Simulation summary

r²SCAN ΔSCF on r²SCAN+rVV10 geometries run on bare Ni(111), Mo atom (in ClMoO2; bonded to 2 O and Cl, and to Ni of the surface) of reacted MoO2Cl2 (split into ClMoO2 (on Ni) and Cl (on Ni)), coverage 1.20 per nm² (remark: not checked against measurements; other products may be lower; less sure for a transition metal in a compound) finished: vacuum-referenced Mo 3d5/2 binding-energy shift (work function of the adsorbate-free surface added) vs. gas-phase MoO2Cl2 (Mo bonded to 2 O and 2 Cl) = -5.26 eV, Mo 3d5/2 initial-state CLS (vs. Mo bonded to 2 O and 2 Cl in gas-phase MoO2Cl2, adsorbate-free surface work function added) = -1.25 eV, final-state (screening) part of the Mo 3d5/2 shift (relative to Mo bonded to 2 O and 2 Cl in gaseous MoO2Cl2, after adding the adsorbate-free surface's work function) = -4.01 eV